Simulation summary

trigonal Sr2AgIn6 in P-3m1, trigonal was studied in r2SCAN meta-GGA, where its ρλ along the worst axis equals 19.7 ×10⁻¹⁶ Ω m².

RhPdAl2 in P4/mmm was studied in r2SCAN meta-GGA, where its ρλ along the worst axis equals 17.8 ×10⁻¹⁶ Ω m².

Within r2SCAN meta-GGA, MgCr4S8 in R-3m is found to have a ρλ along the worst axis of 84.4 ×10⁻¹⁶ Ω m² and a degree of transport spin polarisation of 96 %.

Within r2SCAN meta-GGA, tetragonal WFe14Al in P4/mmm, tetragonal is found to have a ρλ along the worst axis of 18.6 ×10⁻¹⁶ Ω m² and a degree of transport spin polarisation of 27 %.

rhombohedral MgPd6Au8 in R-3, rhombohedral was studied in r2SCAN meta-GGA, where its ρλ along the worst axis equals 20.2 ×10⁻¹⁶ Ω m².

Within r2SCAN meta-GGA, rhombohedral Ti3Ta2Al2 in R-3m, rhombohedral is found to have a ρλ along the worst axis of 31.1 ×10⁻¹⁶ Ω m².

orthorhombic La6MgNi2 in Immm, orthorhombic was studied in r2SCAN meta-GGA, where its ρλ along the worst axis equals 35.5 ×10⁻¹⁶ Ω m².

La3Zn2Si2 in C2/m was studied in r2SCAN meta-GGA, where its ρλ along the worst axis equals 26.5 ×10⁻¹⁶ Ω m².

tetragonal La2Pt3AlSn4 in P-4m2, tetragonal was studied in r2SCAN meta-GGA, where its ρλ along the worst axis equals 33.9 ×10⁻¹⁶ Ω m².

tetragonal NbPd6Te in P4/mmm, tetragonal was studied in r2SCAN meta-GGA, where its ρλ along the worst axis equals 16.7 ×10⁻¹⁶ Ω m².

Within r2SCAN+rVV10, monoclinic Sn6P2Se3S in C2/m, monoclinic is found to have a ρλ along the worst axis of 25.5 ×10⁻¹⁶ Ω m².

Within r2SCAN meta-GGA, VPtB in Cmcm is found to have a ρλ along the worst axis of 26.3 ×10⁻¹⁶ Ω m².